According to HSE, magnesium metavanadate (MgV2O6) in C2/m has a formation energy from the elements of -2.53 eV per atom. In experiments on it, the formation enthalpy is -526.19 kcal/mol, or -2.5353 eV/atom (298 K).
According to r²SCAN, LaNi3Ge2 (lanthanum nickel germanide) in Imma has a formation energy from the elements of -0.47 eV per atom.
At the r²SCAN level, Ca13Ir2 intermetallic in P-1 shows a formation energy from the elements of -0.17 eV per atom.
At the r²SCAN level, LuMg2Cr3S8 in R-3m shows a formation energy from the elements of -1.45 eV per atom.
At the HSE level, calcium zinc oxysulfide (CaZnOS) in P6_3mc shows a formation energy from the elements of -1.98 eV per atom.
At the r²SCAN level, kyawthuite (bismuth antimonate) in C2/c shows a formation energy from the elements of -1.52 eV per atom.
According to r²SCAN, Au4Al intermetallic in I4/m has a formation energy from the elements of -0.17 eV per atom.
According to LDA, Zr15GaSi16 (zirconium gallium silicide) in C2 has a formation energy from the elements of -0.90 eV per atom.
At the r²SCAN+rVV10 level, Cd5OS4 in I-4 shows a formation energy from the elements of -0.85 eV per atom.
According to HSE06+D3, Ta3SI4Cl3 in P3m1 has a formation energy from the elements of -0.99 eV per atom.
At the r²SCAN level, Ti2TaTl intermetallic in Cmcm shows a formation energy from the elements of 0.01 eV per atom.
At the r²SCAN level, Cs2CdFeC6N6 in Fm-3m shows a formation energy from the elements of -0.19 eV per atom.
According to r²SCAN+rVV10, LaAsP4 in P21/m has a formation energy from the elements of -0.67 eV per atom.
At the r²SCAN level, ordered Cs0.75Rb0.25EuMo2O8 in C2 shows a formation energy from the elements of -2.49 eV per atom.
According to r²SCAN, Bi2DyO4Br in P4/mmm has a formation energy from the elements of -2.19 eV per atom.
According to HSE, Ca4Sb2S in I-42d has a formation energy from the elements of -1.41 eV per atom.
According to r²SCAN+rVV10, SbBF8 in P2_1/c has a formation energy from the elements of -2.64 eV per atom.
At the r²SCAN+U level, Zn7Ni8CrO16 (zinc nickel chromium oxide) in C2/m shows a formation energy from the elements of -1.41 eV per atom.
At the r²SCAN+rVV10 level, Cu2ZnGeTeS3 in Cm shows a formation energy from the elements of -0.44 eV per atom.
According to r²SCANh, ordered AgGa0.875Al0.125O2 in C2/m has a formation energy from the elements of -1.52 eV per atom.
According to r²SCAN, Pd4Ge (palladium germanide) in Cmmm has a formation energy from the elements of -0.33 eV per atom.
At the r²SCAN level, Mg5Ag3 in I4/mcm shows a formation energy from the elements of -0.15 eV per atom.
According to r²SCAN+rVV10, InSnSb (indium tin antimonide) in P3m1 has a formation energy from the elements of -0.02 eV per atom.
According to r²SCAN+rVV10, KPb4Se5 in C2/m has a formation energy from the elements of -0.73 eV per atom.